At the HSE06 (partly with r2SCAN force constants) + T-matrix and Boltzmann transport level, substitutional Co on the Al site in AlN (charge state -1, 3 unpaired electrons, free-carrier scattering neglected, defect concentration 1 × 10²⁰ cm⁻³, directionally averaged) (remark: the same calculation in r2SCAN missed its lab check on dopants that give free carriers; the defect's scattering is probably a little low; leaves out scattering by the defect's spin or reorientation) shows a lattice thermal conductivity κL at 200 K of 265 W/(m K), a lattice thermal conductivity κL at 400 K of 129 W/(m K) and a lattice thermal conductivity κL at 600 K of 88.5 W/(m K).

According to HSE06 (partly with r2SCAN force constants) + T-matrix and Boltzmann transport, substitutional As on the Al site in sapphire (Al2O3) (neutral defects, 1 × 10²⁰ cm⁻³, directionally averaged) (remark: the same calculation in r2SCAN missed its lab check) has a lattice thermal conductivity κL at 200 K of 45.7 W/(m K), a lattice thermal conductivity κL at 400 K of 20.8 W/(m K) and a lattice thermal conductivity κL at 600 K of 14.2 W/(m K).